First-principles data

formula  space group  case  theory  result
TiSnO4  -  (010) film, t_film ≈ 10 Å, surface ∥ parent {110}_tet, Se replacing the outermost O  DFT-PBE  mean nearest-neighbour distance 2.067 angstrom; vertical height h between the lowest and highest atoms 10.92 angstrom; nearest-neighbour distance from a substitution site to the rest of the slab 2.546 angstrom
SnSi3  C2/m  -  PET-OMat-S (machine-learned potential)  V/N 23.6 Å^3/atom
Ge3C  R3m  -  DFT-PBEsol  ΔHf 0.54 eV atom⁻¹
TaSe2 (tantalum diselenide)  -  neutral Se-site vacancy (VSe) in a sheet, periodic cell with 36 atoms  DFT-r2SCAN  D(E) averaged from about 0.4 eV below to about 0.4 eV above EF 0.286 states/eV per atom